First-principles data

trigonal MgSnF6 in P312; r²SCAN shifted to the HSE06 gap; refractive index at long wavelengths: 1.44; electronic permittivity: 2.07; refractive index at 589 nm: 1.44; birefringence at long wavelengths: 0.005; birefringence at 589 nm: 0.005; Abbe number: 94